Q: What does optB88-vdW//rev-vdW-DF2 give for H2O adsorbed on the Ru(0001) surface precovered with 2.9 × 10^14 CH2CHCH2/cm² (simulation cell of 1.02 nm² in the surface plane) (remark: the same calculation in rev-vdW-DF2 missed its lab check on clean surfaces)?
A: The ΔE_ads (negative for stable adsorption) is -0.44 eV.

Task: estimate the RPBE//rev-vdW-DF2 result for Si2H6 adsorbed on Co/Si-terminated CoSi(100) precovered with 13.7 Si per nm² (1.17 nm² cell) (remark: the same calculation in rev-vdW-DF2 missed its lab check on clean surfaces).
Answer: ΔE_ads (negative for stable adsorption) 0.22 eV

Task: estimate the optB88-vdW//rev-vdW-DF2 result for NiCp2 adsorbed on Ni/Si-terminated NiSi(111) precovered with 5.2 Cl per nm² (simulation cell of 1.54 nm² in the surface plane) (remark: the same calculation in rev-vdW-DF2 missed its lab check on clean surfaces; the layer rearranges into a higher form than its reference, and a lower one may exist; the search may have missed a lower arrangement of the layer).
Answer: ΔE_ads (negative for stable adsorption) -1.30 eV and adsorption energy penalty vs. the clean surface (positive = weaker binding) 0.61 eV

Task: estimate the RPBE-D3//r²SCAN+rVV10 result for RuCp2 adsorbed on AlN(0001), with OH on three in four of the top Al atoms and H2O on the rest (coverage 1.00 per nm², intact) (remark: not checked against measurements; the slab has an unscreened polarization field; the surface is metastable, as it has a lower form; a bond of the surface opens).
Answer: binding energy to the surface (negative if bound) -0.53 eV

Task: estimate the optB88-vdW//rev-vdW-DF2 result for N2 adsorbed on the Mo(110) surface precovered with 4.5 × 10^14 N(CH3)2/cm² (simulation cell of 1.12 nm² in the surface plane) (remark: the same calculation in rev-vdW-DF2 missed its lab check on clean surfaces).
Answer: ΔE_ads (negative for stable adsorption) -1.13 eV and adsorption energy penalty vs. the clean surface (positive = weaker binding) 0.37 eV

Task: estimate the optB88-vdW//rev-vdW-DF2 result for N(CH3)2-precovered (2.9 nm⁻²), Al-terminated Al3Ti(110) with adsorbed Al(C2H5)3 (simulation cell of 1.4 nm² in the surface plane) (remark: the same calculation in rev-vdW-DF2 missed its lab check on clean surfaces; it may split as it lands).
Answer: ΔE_ads (negative for stable adsorption) -0.96 eV

Q: What does RPBE//rev-vdW-DF2 give for cyclo[CH(SiCl3)CHCHCHCH] adsorbed on Si-terminated HfSi(210) (axes b < c < a) (remark: the same calculation in rev-vdW-DF2 missed its lab check)?
A: The ΔE_ads (negative for stable adsorption) is 0.25 eV and the ΔEf [HCl(g)/SiH4(g)/CH4(g)/H2(g) reference] is 4.76 eV.

Q: What does HSE06-D3//r²SCAN+rVV10 give for pyridine adsorbed on GaAs(110), with one OH on each top Ga and one H on each top As (0.74 intact molecules per nm²) (remark: not checked against measurements; the surface is metastable, as it has a lower form)?
A: The binding energy to the surface (negative if bound) is -0.77 eV.

Q: What does RPBE-D3//r²SCAN+rVV10 give for N2H4 on clean GaN(10-10) (1.01 intact molecules per nm²) (remark: not checked against measurements)?
A: The binding energy to the surface (negative if bound) is -1.81 eV.

Task: estimate the optB88-vdW//rev-vdW-DF2 result for AlCpI2 adsorbed on Al-terminated Ni2Al3(10-11) (remark: the same calculation in rev-vdW-DF2 missed its lab check; an adsorbate's ring lies on the surface, and has nearly left its metal; some starts fell apart, so it may be short-lived).
Answer: ΔE_ads (negative for stable adsorption) -2.91 eV and formation energy w.r.t. Al(s) + CH4(g) + HI(g) + H2(g) 0.77 eV

Q: What does r²SCAN+rVV10 give for InMe3 adsorbed on bare Ge(111), with adatoms and rest atoms (2×2) (coverage 0.60 per nm², intact) (remark: this method missed its lab check; at best metastable, as a reacted form is lower in r2SCAN+rVV10)?
A: The binding energy to the surface (negative if bound) is -0.95 eV.

Task: estimate the r²SCAN+rVV10//rev-vdW-DF2 result for Ir(hfac)(CO)2 adsorbed on Ir(211) precovered with 5.5 H per nm² (1.82 nm² cell, hfac: hexafluoroacetylacetonate) (remark: the same calculation in rev-vdW-DF2 missed its lab check on clean surfaces).
Answer: ΔE_ads (negative for stable adsorption) -3.72 eV

Task: estimate the RPBE-D3//r²SCAN+rVV10 result for pyridine adsorbed on β-Si3N4(10-10) with 4.5 NH2 and 4.5 NH per nm² (0.76 intact molecules per nm²) (remark: not checked against measurements).
Answer: binding energy to the surface (negative if bound) -0.65 eV

Q: What does r²SCAN+rVV10 give for 1,1,1,5,5,5-hexafluoro-4-hydroxypent-3-en-2-one on clean Al(111) (0.91 intact molecules per nm²) (remark: this method missed its lab check)?
A: The binding energy to the surface (negative if bound) is -1.80 eV.

Q: What does RPBE-D3//r²SCAN+rVV10 give for ZrCl4/α-Al2O3(0001), hydroxylated (terminal OH: 5.1 nm⁻², bridging OH: 5.1 nm⁻²) (0.73 intact molecules per nm²) (remark: not checked against measurements; a bond of the surface opens)?
A: The binding energy to the surface (negative if bound) is -1.55 eV.

Task: estimate the optB88-vdW//rev-vdW-DF2 result for Si2H6 on F/Rh(111) at an F precoverage of 9.9 atoms/nm² (simulation cell of 1.01 nm² in the surface plane) (remark: the same calculation in rev-vdW-DF2 missed its lab check on clean surfaces; it may split as it lands).
Answer: ΔE_ads (negative for stable adsorption) -1.94 eV

Q: What does RPBE//rev-vdW-DF2 give for HCN on the Si-terminated tetragonal WSi2(112) surface at an initial N coverage of 12.1 atoms/nm² (simulation cell of 1.24 nm² in the surface plane) (remark: the same calculation in rev-vdW-DF2 missed its lab check on clean surfaces; the surface itself rearranges; the layer rearranges into a lower form than its reference; the layer has a lower arrangement that the search missed; may include a further rebuilding of the surface)?
A: The ΔE_ads (negative for stable adsorption) is -1.41 eV.

Q: What does r²SCAN+rVV10 give for Ti(OiPr)4 adsorbed on fluorinated bixbyite In2O3(111), with 3.4 bridging F per nm² (0.56 intact molecules per nm²) (remark: not checked against measurements; a bond of the surface opens)?
A: The binding energy to the surface (negative if bound) is -2.92 eV.

Q: What does r²SCAN+rVV10 give for dicobalt hexacarbonyl tert-butylacetylene adsorbed on fluorinated rutile TiO2(110), with 5.2 terminal F and 5.2 bridging F per nm² (coverage 0.65 per nm², intact) (remark: not checked against measurements; the gap nearly closes, so it's sensitive to the cell and method; depends on the slab's thickness; the surface is metastable, as it has a lower form)?
A: The binding energy to the surface (negative if bound) is -1.00 eV.

Task: estimate the RPBE//rev-vdW-DF2 result for AlH(CH3)2 adsorbed on Al-terminated RuAl(100) precovered with 1.9 chd per nm² (1.61 nm² cell, chd: 1,3-cyclohexadiene) (remark: the same calculation in rev-vdW-DF2 missed its lab check on clean surfaces).
Answer: ΔE_ads (negative for stable adsorption) -1.02 eV

Q: What does rev-vdW-DF2 give for Ta(NtBu)(NEt2)3 adsorbed on bare Pd(111) (0.61 intact molecules per nm²) (remark: the same calculation in r2SCAN+rVV10 missed its lab check)?
A: The binding energy to the surface (negative if bound) is -2.30 eV.

Task: estimate the RPBE//rev-vdW-DF2 result for Al(CH3)3 adsorbed on Al-terminated Al3Ta(110) precovered with 17.9 Ta per nm² (1.4 nm² cell) (remark: the same calculation in rev-vdW-DF2 missed its lab check on clean surfaces; an adsorbed state may be short-lived; it may split as it lands).
Answer: ΔE_ads (negative for stable adsorption) -1.83 eV

Task: estimate the rev-vdW-DF2 result for SiH3N(CH3)2/Si-terminated Mo3Si(110) with an Mo precoverage of 17.7 nm⁻² (simulation cell of 1.35 nm² in the surface plane) (remark: this method missed its lab check on clean surfaces; it may split as it lands).
Answer: ΔE_ads (negative for stable adsorption) -3.51 eV and adsorption energy penalty vs. the clean surface (positive = weaker binding) -1.25 eV

Task: estimate the ωB97M-V//r²SCAN+rVV10 result for adsorbed BCl3 on Si(111):OH with every surface Si site bearing one OH (0.87 intact molecules per nm²) (remark: not checked against measurements; an idealized termination; a bond of the surface opens).
Answer: binding energy to the surface (negative if bound) -1.00 eV